DFT results

Q: What does r²SCAN+rVV10 give for FrAsCl6 in C2/c, #15?
A: The calculated minimum direct band gap is 1.57 eV, the calculated band gap including spin-orbit coupling is 1.56 eV and the calculated smallest direct gap including spin–orbit coupling (SOC) is 1.56 eV.

Q: What does r²SCAN+rVV10 give for C14H10Br2N2 in P21/c, #14?
A: The calculated minimum direct band gap is 2.37 eV.

Q: What does DFT-HSE06 give for Cs2RbNdF6 in P21/c (remark: 4f levels left out)?
A: The calculated minimum direct band gap is 8.31 eV.

Task: estimate the DFT-HSE06 result for K2MnBr4Cl2 in C2/m, #12.
Answer: calculated minimum direct band gap 1.43 eV

Q: What does DFT-HSE06 give for K2UO2S2 in C2/m?
A: The calculated minimum direct band gap is 2.71 eV, the calculated band gap including spin-orbit coupling is 2.33 eV and the calculated smallest direct gap including spin–orbit coupling (SOC) is 2.37 eV.

Q: What does DFT-HSE06 give for CeMgInCl6 in P-31c, #163?
A: The calculated minimum direct band gap is 4.42 eV.

Task: estimate the DFT-HSE06 result for KTl2Cl3 in Immm, #71.
Answer: calculated minimum direct band gap 3.93 eV, calculated band gap including spin-orbit coupling 3.60 eV and calculated smallest direct gap including spin–orbit coupling (SOC) 3.67 eV

Q: What does DFT-HSE06 give for Sr2BeZrS5 in Cmc21, #36?
A: The calculated minimum direct band gap is 1.83 eV and the calculated band gap including spin-orbit coupling is 1.72 eV.

Task: estimate the DFT-HSE06 result for Ag5BiSe4 in Immm, #71.
Answer: calculated minimum direct band gap 0.82 eV, calculated band gap including spin-orbit coupling 0.43 eV and calculated smallest direct gap including spin–orbit coupling (SOC) 0.64 eV

Task: estimate the DFT-HSE06 result for Ba2CoMnAl2F14 in C2/c, #15.
Answer: calculated minimum direct band gap 5.22 eV

Q: What does DFT-HSE06 give for V3P6O20 in C2221, #20?
A: The calculated minimum direct band gap is 1.98 eV.

Task: estimate the DFT-HSE06 result for MgMn2SnO6 in R3, #146.
Answer: calculated minimum direct band gap 1.74 eV and calculated band gap including spin-orbit coupling 1.61 eV

Q: What does DFT-HSE06 give for Ba2SrCo2O6 in R-3m, #166?
A: The calculated minimum direct band gap is 3.60 eV.

Q: What does DFT-HSE06 give for C19H13N5O2 in Cc, #9?
A: The calculated minimum direct band gap is 4.54 eV and the calculated band gap including spin-orbit coupling is 4.54 eV.

Task: estimate the DFT-r2SCAN result for Ca6N3H2Br in P-3m1.
Answer: calculated minimum direct band gap 2.50 eV

Task: estimate the DFT-HSE06 result for SrRu3O9 in P21/m, #11.
Answer: calculated minimum direct band gap 0.38 eV